{"formula": "near-interfacial V_Si center in a Si2N2O-on-Si(001) stack", "case": "5.2 Å into the Si from interface 1, at a site bonded to 4 Si", "xc": "HSE06 hybrid DFT", "remark": "one site in one model; one charge is only metastable; a nearby site is lower; a lower state of another sort isn't counted; this method missed its lab check", "E(+2/+1) − E_V, with E_V of Si [eV]": -0.15, "(+2/+1) charge transition level below the CBM of Si [eV]": 1.28, "+2/+1 trap level above the valence band edge of amorphous Si2N2O [eV]": 1.33, "E_C − E_t (+2/+1, a-Si2N2O) [eV]": 3.68, "E(+1/0) − E_V, with E_V of Si [eV]": -0.22, "(+1/0) charge transition level below the CBM of Si [eV]": 1.35}
{"formula": "H-decorated O vacancy near the SiO2/Si(001) interface in model 3", "case": "0.3 Å into the Si from interface 1", "xc": "TASK", "remark": "one site in one model; a metastable level in HSE06; the same calculation in HSE06 missed its lab check", "E(+1/0) − E_V, with E_V of Si [eV]": 0.62, "E(0/-1) − E_V, with E_V of Si [eV]": 0.51}
{"formula": "interstitial Cl near the interface of HfO2/SiO2 on Si(001) (model 2)", "case": "1.7 Å into the amorphous SiO2 from interface 4, the lower (001) face of Si against SiO2, bonded to 1 Si at charge +1, bonded to 1 Hf + 1 Si at charge -1", "xc": "TASK", "remark": "one site in one model; its rebonding leaves an atom further out short of a bond; its depth differs with its charge; the same calculation in HSE06 missed its lab check", "E(0/-1) − E_V, with E_V of Si [eV]": 0.85}
{"formula": "near-interfacial V_Si center in a Si3N4-on-Si(001) stack", "case": "1.2 Å into the Si from interface 1", "xc": "r2SCAN meta-GGA", "remark": "one site in one model; one charge is only metastable; includes a wider rearrangement of the stack; the carrier is trapped on other atoms nearby; the same calculation in HSE06 missed its lab check", "E(-1/-2) − E_V, with E_V of Si [eV]": 0.81}
{"formula": "substitutional B on the Si site with added H near the HfO2/Si(001) interface", "case": "8.6 Å into the Si from interface 1, the upper (001) face of Si against HfO2", "xc": "HSE06 hybrid DFT", "remark": "one site in one model; one charge is only metastable; the passivant doesn't stay bonded at the defect; this method missed its lab check", "E(-1/-2) − E_V, with E_V of Si [eV]": 1.49}
{"formula": "near-interfacial V_Si center in an Al2O3-on-Si(001) stack", "case": "8.6 Å into the Si from interface 2, the lower (001) face of Si against Al2O3, at a site bonded to 4 Si", "xc": "HISS", "remark": "one site in one model; a nearby site is lower; a lower state of another sort isn't counted; not converged with the cell's size; the same calculation in HSE06 missed its lab check", "E(-1/-2) − E_V, with E_V of Si [eV]": 1.16}
{"formula": "near-interfacial V_Si center in a Si4O5N2-on-Si(001) stack", "case": "1.0 Å into the Si from interface 1, at a site bonded to 1 O + 3 Si", "xc": "TASK", "remark": "one site in one model; one charge is only metastable; a nearby site is lower; a lower state of another sort isn't counted; not converged with the cell's size; the same calculation in HSE06 missed its lab check", "E(-1/-2) − E_V, with E_V of Si [eV]": 1.24}
{"formula": "O interstitial near the interfaces of ZrO2 on SiO2 on Si(001)", "case": "0.9 Å into the amorphous SiO2 from interface 1, the upper (001) face of Si against SiO2, bonded to 2 Si at charge +1, bonded to 2 Si at charge -2", "xc": "HSE06 hybrid DFT", "remark": "one site in one model; one charge is only metastable; its rebonding leaves an atom further out short of a bond; the defect moves or rebonds away from this site; not converged with the cell's size; its depth differs with its charge; this method missed its lab check", "E(-1/-2) − E_V, with E_V of Si [eV]": -1.27, "(-1/-2) charge transition level below the CBM of Si [eV]": 2.40, "-1/-2 trap level above the valence band edge of amorphous SiO2 [eV]": 2.62, "E_C − E_t (-1/-2, a-SiO2) [eV]": 4.85, "-1/-2 trap level above the valence band edge of amorphous ZrO2 [eV]": 1.82, "E_C − E_t (-1/-2, a-ZrO2) [eV]": 3.25}
{"formula": "O interstitial near the interfaces of Hf0.5Zr0.5O2 on SiO2 on Si(001)", "case": "0.7 Å into the amorphous SiO2 from interface 2, the first interface of SiO2 with Hf0.5Zr0.5O2, bonded to 1 Hf + 2 Zr at charge 0, bonded to 1 Hf + 2 Si at charge -2", "xc": "TASK", "remark": "one site in one model; one charge is only metastable; its depth differs with its charge; the same calculation in HSE06 missed its lab check", "E(-1/-2) − E_V, with E_V of Si [eV]": -4.15}